Calculated properties

crystal & system & theory & remark & result \\
\hline
clean TiN(100) surface & etch step *NH2 + *NH → *N + NH3(g) (NH3 forming from NH2 and a neighbouring NH; once the site has reacted with 3 HCl), 1.16 nm^2 surface supercell & r2SCAN+rVV10 & the saddle covers only a later part of the step & N-H separation at the saddle point (bond formed in the reaction) 1.51 Å; r(N-H) at the TS, bond broken 1.19 Å; N-Ti distance at the transition state, a bond that the reaction breaks, shorter of two 2.05 Å; N-Ti interatomic distance at the saddle point, longer of two bonds the reaction breaks 3.84 Å; lower bound on ν‡, the imaginary frequency at the saddle point 888 1/cm \\
otherwise H-covered GaN(0001), with one Si atom in the nearest like top site that isn't bonded to the site & reaction NH2* + H* → NH3(g) (recombinative desorption) at two neighbouring top atoms (Ga-NH2 and Ga-H), H on three top atoms in four, 1.05 nm² cell & r2SCAN+rVV10 & the surface rearranged as it relaxed & d(N–H) at the TS (bond formed) 1.42 Å; d(Ga–H) at the TS (bond cleaved) 1.81 Å; d(Ga–N) at the TS (bond cleaved) 1.93 Å; lower bound on the imaginary vibrational wavenumber of the transition state 1203 1/cm \\
pristine GaN(10-10) & etch step *NH + HBr(g) → Br (on 1 Ga) + *NH-H (HBr splitting its H-Br bond; once the site has reacted with 1 HBr), supercell cross-section 0.99 nm² & r2SCAN+rVV10 & - & N-H distance at the transition state (a bond that the reaction forms) 1.57 Å; scissile Br–H bond length in the transition structure 1.57 Å; ν$_{imag}$(TS) (lower bound) 457 1/cm \\
bare molybdenum(110) & reaction toluidine → C7H8N* + H* (by N-H scission; toluidine = p-toluidine), simulation cell cross-section 1.12 nm² & r2SCAN+rVV10 & - & d$_{TS}$(N–H) of the bond cleaved in the reaction 1.41 Å; lower bound on the magnitude of the imaginary vibrational frequency at the transition state 1368 1/cm \\
beta-Si$_3$N$_4$ (0001) surface bearing 6.0 NH$_2$ and 6.0 NH per nm² & etch step (*N)2SiF2 + H(g) → (*N)SiF2• + *NH (H• breaking the Si-N back bond, from the N side; once the site has reacted with 1 HF; the site also has a dative bond to *NH2), 1.50 nm^2 surface supercell & r2SCAN+rVV10 & - & N-H separation at the saddle point (bond formed in the reaction) 1.31 Å; r(Si-N) at the TS, bond broken 1.91 Å; lower bound on ν‡, the imaginary frequency at the saddle point 1381 1/cm \\
α-cristobalite SiO$_2$(101) slab with 4.9 single Si–OH groups per square nanometer of surface & reaction O-SiH2(NEt2)* + NH2 → O-SiH(NEt2)* + NH3 (hydrogen abstraction by a radical; following O-H* + SiH2(NEt2)2 → O-SiH2(NEt2)* + HNEt2; the grafted Si is bonded to one O of the surface), slab area 1.63 nm² per cell & r2SCAN+rVV10 & - & TS bond length of the new N-H bond 1.57 Å; TS bond length of the scissile Si-H bond 1.58 Å; lower bound for the imaginary frequency ν‡ at the saddle point 408 1/cm \\
W(110), with half a layer of O in threefold hollows (2×1) & reaction aniline → NHPh* + H* (by N-H scission, on the surface's metal atoms), 1.13 nm² cell & r2SCAN+rVV10 & - & d$_{TS}$(N–H) of the bond cleaved in the reaction 1.37 Å; lower bound on the magnitude of the imaginary vibrational frequency at the transition state 1395 1/cm \\
otherwise H-covered Al0.25Ga0.75N(0001) & reaction NH2* + H* → NH3(g) (recombinative desorption) at two neighbouring top atoms (Ga-NH2 and Ga-H), H on three top atoms in four, 1.04 nm² cell & r2SCAN+rVV10 & one random arrangement of the alloy; the surface rearranged as it relaxed & d(N–H) at the TS (bond formed) 1.43 Å; d(Ga–H) at the TS (bond cleaved) 1.81 Å; d(Ga–N) at the TS (bond cleaved) 1.93 Å; lower bound on the imaginary vibrational wavenumber of the transition state 1192 1/cm \\